K2Au7Zn3 [P-6m2] | r²SCAN | formation energy: -0.27 eV/atom
CrNi6Sb [Fm-3m] | GGA-PBE | net magnetic moment: 0.35 μB/atom
CsRbPtAs2 [Cmcm] | TASK | calculated excess of the least direct gap over the band gap in TASK: 0.07 eV
ArAs2 [P-3m1] | r2SCAN+D4 | net magnetic moment: 0.00 μB/atom
MnVO2 [R-3m] | r²SCAN | volume: 10.3 Å³/atom
Cr2V3O6 [C2/m] | r2SCAN+U | volume: 10.1 Å³/atom
MgAl2Se4 [P3m1] | HSE | calculated band gap: 0.52 eV
Ca3SbP [Pm-3m] | AFQMC on the volume (against r2SCAN+rVV10) | correction by AFQMC to the volume: 0.8 %
Mn2Co5P [P4/mmm] | r²SCAN | formation energy: -0.20 eV/atom
Cr2OsO6 [P42/mnm] | r²SCAN | net magnetic moment: 0.00 μB/atom
RbKCr2Se2 [P4mm] | r²SCAN | volume: 26.0 Å³/atom
YV6Sn6 [P6/mmm] | r2SCAN+rVV10 | net magnetic moment: 0.00 μB/atom
WNi2Os [Pmmn] | r²SCAN | shear modulus: 111 GPa | Young's modulus: 297 GPa
Al2V3O6 [C2/m] | r2SCAN+U (remark: the magnetic order is undecided) | net magnetic moment: 0.00 μB/atom
TiCu4Be [P63mc] | r²SCAN | volume: 11.8 Å³/atom
PtAuZn2 [I4/mmm] | GGA-PBE | formation energy: -0.36 eV/atom